{"formula": "the aqueous cleavage of the Si-C bond of Si(OH)3-CH2SiH3 (a cluster model of SiC or SiCO) by HF", "case": "4 further explicit waters, etchant at 1 mol/L, dissociative path", "xc": "ωB97M-V/SMD//B3LYP-D4", "remark": "this method missed its lab check", "activation free energy at 25 °C (largest rise from the reactants or any earlier minimum) [kJ/mol]": 160.2, "log10 of the Eyring rate constant per bond (s⁻¹) at 25 °C and 1 M etchant": -15.3, "per-bond log_10(k_TST/L mol⁻¹ s⁻¹) at 25 °C in the dilute limit": -15.3}
{"formula": "the Σ3 (110) twist grain boundary in rock-salt MgO", "xc": "r2SCAN", "radius of the largest interstitial hole, to the nearest nucleus [angstrom]": 2.38}
{"formula": "amorphous HfO2 with 6.7 OH per nm²", "case": "O atom (bonded to C and Si; O-C 1.42 Å, O-Si 1.64 Å) of intact adsorbed Si(OEt)4, coverage 0.84 per nm²", "xc": "r²SCAN on r²SCAN+rVV10 geometries", "remark": "one small patch, and a learned potential made the glass; a bond of the surface opens", "Bader atomic charge q(O) in the electronic ground state [e]": -1.40, "q_Bader(O) with the core hole (hole charge included) [e]": -0.79, "Bader electrons gained by the adsorbate upon core-hole creation (overestimates the charge transfer)": 0.11}
{"formula": "lone Pd adatom at an A-type step edge on the Pd(111) surface", "xc": "RPBE", "remark": "the same calculation in r2SCAN+rVV10 missed its lab check on barriers; the slab's magnetism may be an artefact", "terrace hopping barrier, upper terrace [eV]": 0.108, "energy barrier for hops parallel to the step, at its lower edge [eV]": 0.401, "step-down diffusion barrier via the hopping mechanism, relative to the upper-edge site [eV]": 0.518, "ESB for a descending hop (descent transition state relative to terrace transition state) [eV]": 0.402, "downhill exchange barrier at the step, from the upper edge [eV]": 0.421, "step-edge (Ehrlich–Schwoebel) barrier for interlayer exchange, descent saddle minus terrace saddle [eV]": 0.305}
{"formula": "Si(111) covered by 1 ML F (one per top Si atom)", "case": "etch step F2(g) → F (on a further Si) + F (on its neighbour Si and a further Si), with the surface's Si-Si parted (the first reaction of F2 near the Si-Si back bond of (*Si)2SiF2; once the site has reacted with 1 F2), 1.15 nm² cell", "xc": "r²SCAN+rVV10", "remark": "an adsorbed atom starts beneath the surface", "F-F interatomic distance at the saddle point, a bond the reaction breaks [angstrom]": 1.45, "minimum possible magnitude of the TS imaginary frequency [1/cm]": 74}
{"formula": "bare amorphous InGaZnO4", "case": "N atom (bonded to H and 2 Si, and to Ga of the surface; donating an H bond to O) of intact adsorbed SiMe3(NHSiMe3), coverage 0.86 per nm²", "xc": "r²SCAN ΔSCF on r²SCAN+rVV10 geometries", "remark": "its lab check passed, but had no case like this; one small patch, and a learned potential made the glass; a bond of the surface opens", "N 1s XPS binding energy referred to the vacuum level of the surface before adsorption and calibrated to a single measured peak [eV]": 404.59}
{"formula": "alpha-quartz SiO2", "sg": "P3221", "case": "interstitial Cu, net spin 0 μB at charge +1 and 1 μB at charge 0", "xc": "DD-r²SCAN", "remark": "one charge is never the lowest (negative U); such values missed their lab check", "relaxation energy in charge state +1, from the equilibrium geometry of charge state 0 [eV]": 3.18}
{"formula": "β-Ga₂O₃", "case": "Cr_{Ga} defect, on the Ga site with 6 O neighbours at a mean 2.00 Å, net spin 2 μB at charge +1 and 3 μB at charge 0", "xc": "HSE06", "configuration-coordinate difference ΔQ between the q = +1 and q = 0 equilibrium geometries [amu^½ Å]": 1.32, "peak atomic displacement for the +1/0 charge-state pair [angstrom]": 0.09}
{"formula": "the gas-phase insertion WO2Cl2 + SiF2 → WO2(SiClF2)Cl", "xc": "ωB97M-V on a saddle from the learned potential OrbMol-v2", "remark": "not checked against measurements; DFT didn't confirm this saddle", "electronic energy of the singlet transition state relative to the separated reactants [kJ/mol]": -2.1}
{"formula": "gas-phase reaction ZnEt2 + NH3 → ZnEt(NH2) + C2H6", "xc": "transition-state theory on CCSD(T)//PBE0-D3(BJ)", "remark": "not checked against measurements; the barrier from the reactants' complex may be much higher", "log10(k′/s⁻¹), with k′ the pseudo-first-order rate constant at 100 Pa co-reactant and 200 °C": -9.1, "log10(k′/s⁻¹), with k′ the pseudo-first-order rate constant at 100 Pa co-reactant and 300 °C": -7.0, "log10(k′/s⁻¹), with k′ the pseudo-first-order rate constant at 100 Pa co-reactant and 400 °C": -5.5}
{"formula": "AlN(0001) with 3/4 ML NH₂ and 1/4 ML NH₃ on the top-layer Al atoms", "case": "reaction Mo(cht)(CO)3 → Mo(cht)(CO)2* + CO (Mo(cht)(CO)3 = tricarbonyl(cycloheptatriene)molybdenum), 1.00 nm² cell", "xc": "r²SCAN+rVV10", "remark": "not checked against measurements; the polar slab has an unscreened field", "final-state energy with products adsorbed, relative to reactants at infinite separation [eV]": 0.60, "overall energy change of reaction from isolated reactants to isolated products [eV]": 0.81, "desorption energy of the gaseous by-product [eV]": 0.21}
{"formula": "polar orthorhombic (Pca21) HfO2 with La on 6.25% of the cation sites and W on 3.12% of the cation sites", "case": "stress-free, one quasi-random Hf29La2WO64 cell, uniform polarization reversal through the tetragonal structure", "xc": "r²SCAN+rVV10", "V/N_cation at the transition state [Å3]": 33.92, "computed energy gap (at the transition state) [eV]": 3.12}
{"formula": "amorphous multicomponent oxide with In, Ga and Zn cations in a mole ratio of 3:1:2", "case": "In atom (bonded to 5 O; to 6 O without the defect; 2.51 Å from the defect) at an O vacancy holding one H (charge +1; as H on metal; the missing O was bonded to 1 In, 1 Ga and 2 Zn; nearest metals Zn at 2.0 Å, Zn at 2.0 Å, In at 2.5 Å, Ga at 2.9 Å and Ga at 3.2 Å)", "xc": "r2SCAN", "remark": "not checked against measurements; a learned potential made the glass; without the cell's charged background, about 0.2 eV higher per unit of positive charge; with the core hole its sign may differ", "initial-state In 1s core-level shift (CLS) from the mean In binding energy in the defect-free film [eV]": 0.39, "initial-state chemical shift of the In 1s XPS binding energy from the same atom's defect-free value [eV]": 0.18}
{"formula": "a free-standing (100) film of 5 cation layers cut from α-PbO2-type (Pbcn) TiO2", "case": "indexed on a 4.5 × 5.5 × 4.9 Å cell, bare", "xc": "HSE06 on r²SCAN+rVV10 geometries", "remark": "this method missed its lab check; the k-mesh can miss a band edge", "ionization energy (IE) from the bulk VBM to the mean vacuum level of the two faces [eV]": 8.95}
{"formula": "bare α-Al2O3(0001)", "case": "surface O atom (bonded to 2 Al, and to Si of the adsorbate; 0.4 Å above the adsorbate-free surface's top heavy atom) beside intact adsorbed SiHCl3, coverage 0.73 per nm²", "xc": "PBEsol ΔSCF on r²SCAN+rVV10 geometries", "remark": "its lab check passed, but had no case like this; at best metastable, as a reacted form is lower; a bond of the surface opens", "O 1s XPS binding energy referred to the vacuum level of the surface before adsorption and calibrated to a single measured peak [eV]": 537.26, "O 1s binding energy shift relative to the substrate peak [eV]": 1.80}
{"formula": "wurtzite AlN alloyed with Er at 4.17% of the cation sites", "case": "stress-free, one quasi-random Al46Er2N48 cell, lowest unconstrained path found for polarization reversal in 48 formula units", "xc": "LDA", "remark": "not checked against measurements", "ferroelectric switching barrier [meV per formula unit]": 86.3}
{"formula": "Nb(110) with 0.8×10¹⁴ Br/cm² on its terrace", "case": "etch step *Nb + *Br → NbBr(g) (the Nb is an adatom, and takes Br from the terrace), 1.23 nm² cell", "xc": "r²SCAN+rVV10", "remark": "not checked against measurements", "reaction energy with the products still adsorbed [eV]": 0.20}
{"formula": "adsorbate-free Mo(110)", "case": "band of the scissor of NH2 bonded to two Mo (one mode per cell) at the reacting site after the step NH3 → NH2* + H* (NH3 dissociates at a bond to H), 1.1 nm² cell", "xc": "PBEsol", "remark": "such values missed their lab check in r2SCAN+rVV10; the product may have lower forms", "harmonic normal-mode frequency [1/cm]": 1465}
{"formula": "Ti(CH3)Cp adsorbed on N/Ti-terminated TiN(100)", "xc": "RPBE//rev-vdW-DF2", "remark": "the same calculation in rev-vdW-DF2 missed its lab check", "formation energy, ΔE_form, using solid Ti, CH₄ gas and H₂ gas as references [eV]": 6.65}
{"formula": "amorphous In-Ga-Zn oxide (In:Ga:Zn = 1:3:6)", "case": "H atom (neighbours Zn at 1.81 Å (which has 4 O); nearest O at 2.33 and 2.39 Å) with the most spin in its sphere at interstitial H (charge 0; as H on metal; nearest metals Zn at 1.8 Å, Zn at 2.4 Å, Ga at 2.7 Å, Ga at 2.8 Å and In at 3.3 Å)", "xc": "HSE06 on r²SCAN geometries", "remark": "a learned potential made the glass; the structure isn't a minimum in HSE06; this form is never the stable one in HSE06", "spin-up minus spin-down s-electron count in the atomic PAW sphere [electrons]": 0.288}
{"formula": "one Co atom on substrate-free monolayer 1H-WS₂ with a W-centred vacancy including three of its first-shell S atoms (cut from the top face)", "case": "at the transition state for passing through", "xc": "r²SCAN+rVV10", "distortion energy of the sheet [eV]": 1.31}
{"formula": "Ir(MeCp)(COD)/NH₃ process for thermal ALD of Ir on Ir(211)", "case": "doses: 10 Pa for 2 s then 100 Pa for 10 s, with 5 s purges, cod: 1,5-cyclooctadiene", "xc": "a mean-field microkinetic model on rev-vdW-DF2 (worse than guessing on published processes)", "remark": "this model missed its lab check; every site acts as a step edge in the model; the precursor already loosens a ligand as it lands; the model has no sink for the precursor's carbon, so any that stays limits growth; rests on which adsorbates are assumed to crowd each other; the precursor may go on decomposing, so the real window may end far lower; the film may be impure; near this end, the cycles swing, perhaps falsely, and their mean is taken", "lower bound of the atomic layer deposition temperature window, scanned over 50–400 °C [°C]": 375}
{"formula": "the gas-phase reaction Ni(MeCp)2 + HF → Ni(MeCp)F + MeCpH", "xc": "CCSD(T)//PBE0-D3(BJ)", "remark": "not checked against measurements; the program warned about an electronic state", "molar enthalpy of reaction, Δ_rH_m, at 298 K [kJ/mol]": 91.7}
{"formula": "H abstraction from Ru(acac)3* by the Ru(101̄1) surface to form Ru(CH₃C(O)CHC(CH₂)O)(acac)2* and H*", "case": "acac: acetylacetonate", "xc": "harmonic transition-state theory on rev-vdW-DF2", "remark": "this method missed its lab check on barriers; close to its periodic image, so may depend on the cell's size; the barrier may be far too high, as the path may not begin at the reactant's lowest pose", "log10(k_1/s⁻¹), forward step, T = 200 °C": 8.6, "log10(k_1/s⁻¹), forward step, T = 300 °C": 9.4, "log10(k_1/s⁻¹), forward step, T = 400 °C": 10.0, "log10(k_rev/s⁻¹) at 300 °C, per site at unit coverages": 3.2}